[DD-r2SCANH with spin-orbit coupling] Ba2InPaO6 (barium indium protactinium oxide) [No. 225]: offset of the lowest direct gap above the band gap computed with DD-r²SCANH = 0.00 eV
[DD-r2SCANH with spin-orbit coupling] NbTeBr3 [No. 13]: offset of the lowest direct gap above the band gap computed with DD-r²SCANH = 0.12 eV
[DD-r2SCANH with spin-orbit coupling] Y2(OH)3F3 [No. 174]: offset of the lowest direct gap above the band gap computed with DD-r²SCANH = 0.00 eV
[DD-r2SCANH] beta-CaAlF5: offset of the lowest direct gap above the band gap computed with DD-r²SCANH = 0.00 eV
[DD-r2SCANH with spin-orbit coupling] SnO2 (tin oxide) [No. 62]: offset of the lowest direct gap above the band gap computed with DD-r²SCANH = 0.00 eV
[DD-r2SCANH with spin-orbit coupling] GaTaO4 (gallium tantalum oxide) [No. 7]: offset of the lowest direct gap above the band gap computed with DD-r²SCANH = 0.03 eV
[DD-r2SCANH with spin-orbit coupling] BiGaO3 (bismuth gallium oxide) [No. 8]: offset of the lowest direct gap above the band gap computed with DD-r²SCANH = 0.74 eV
[DD-r2SCANH with spin-orbit coupling] Li2SnSe3 [P-31m]: offset of the lowest direct gap above the band gap computed with DD-r²SCANH = 0.34 eV